Computed values

Task: estimate the r2SCAN+rVV10 result for a C atom (in a molecule with no bond to the surface; bonded to 3 C and Ru; one of 2 alike) of intact adsorbed tricarbonyl(2,3-dimethylbutadiene)ruthenium on amorphous Al2O3 with 7.2 OH per nm² (coverage 0.90 per nm²) (remark: one small patch, and a learned potential made the glass; the surface is metastable, as it has a lower form).
Answer: C-C bond length (min) 1.42 Å, d_max(C–C) 1.50 Å, internuclear distance of the carbon-ruthenium bond 2.24 Å and height above the topmost non-hydrogen atom of the adsorbate-free surface 1.4 Å

Q: What does r2SCAN+rVV10 give for a C atom (in C8H13Pt; bonded to 3 C and Pt) of reacted Pt(MeCp)Me3 (split into C8H13Pt (on Ge) and CH3 (on Ge)) on bare Ge(100) in the p(2×2) buckled-dimer reconstruction (coverage 0.78 per nm²) (remark: other products may be lower)?
A: The C-C bond length (min) is 1.42 Å, the d_max(C–C) is 1.49 Å, the internuclear distance of the carbon-platinum bond is 2.40 Å and the height above the topmost non-hydrogen atom of the adsorbate-free surface is 3.3 Å.